DFT results

## pristine α-Al2O3(0001), surface Al atom (bonded to 3 O, and to F of the adsorbate; 0.3 Å above the adsorbate-free surface's top heavy atom) beside reacted CF3COOH (split into C2F3O2 (on Al) and H (on O)), adsorbed at an areal density of 0.73/nm²
HSE06 ΔSCF on r2SCAN+rVV10 geometries results
remark: its lab check passed, but had no case like this; its calibration, in a metal, may not carry over; other products may be lower
EB(Al 2p3/2) (adsorbate-free surface E_vac = 0, calibrated to one experimental line): 79.06 eV